Task: estimate the MACE-MPA-0 (machine-learned potential) result for a (11-20)-oriented wurtzite magnesium telluride surface [No. 186] (20.5 Å film).
Answer: specific surface energy 0.29 J/m²

Task: estimate the DFT (PBE) result for a (11-20)-oriented wurtzite cadmium(II) sulfide surface (8.4 Å film).
Answer: specific surface energy 0.31 J/m²